First-principles data

bare W(110), triisobutylaluminium adsorbed on a full inhibitor layer of butanethiol (bound by BuSH → C4H9S* + ½ H2; 6.1 per nm²), less one molecule per cell,, 1.48 nm² cell, gas at 10 Pa by transition-state theory on optB88-vdW//r²SCAN+rVV10 (remark: not checked against measurements; the reference layer relaxed to a lower form; with estimated vibrations) → log10 of the equilibrium fractional coverage of the molecular (non-dissociated) precursor state at 250 °C, ignoring its reactions -6.5
pristine Cu(111), reaction C6H9* + H2O → BuCCH + OH* at a full inhibitor layer of 1-hexyne (bound by BuCCH → C6H9* + ½ H2; 6.1 per nm²), at a gas pressure of 10 Pa, in a 1.48 nm² simulation cell by transition-state theory on optB88-vdW//r²SCAN+rVV10 (remark: r2SCAN+rVV10 missed its lab check on layers' densities and losses; other bonds change too) → Arrhenius activation energy for desorption of the gaseous product at 250 °C 1.29 eV, log10 of the rate coefficient for desorption of the gaseous product in s⁻¹ at 250 °C 7.4